Cu1 Zn1 (111) surface in Pm-3m, cubic, 16.9 Å slab, relaxed in the 1×1 cell, cut between atomic planes 0.84 Å apart, with Zn outermost on one side and Cu on the other, on the side cut with Cu outermost, for the outermost Cu atom by r2SCAN meta-GGA (remark: may depend on the slab's thickness) -> atomic displacement along the outward surface normal from the bulk-truncated position -0.28 Å, lateral displacement relative to the bulk-terminated position 0.00 Å, Bader charge -0.09 e, shortest copper-zinc distance 2.36 Å
cobalt in P6₃/mmc, hexagonal, step edge parallel to [0001] between (10-10) terraces, unreconstructed, terrace ending in a close pair of planes, one layer high, from the vicinal (2-1-10) surface with terraces 3.7 Å wide, second lowest-energy edge termination in PBEsol, whose least coordinated atom is Co with 5 neighbours, for the Co atom with 11 neighbours within 2.92 Å by DFT (PBEsol) -> z − z_bulk (z along the outward normal of the vicinal surface) 0.07 Å, mean bond-length relaxation (d − d_bulk)/d_bulk 0.1 %, centre of the occupied d band (εd − EF) -2.19 eV, magnetic moment on the atom 1.65 Bohr magnetons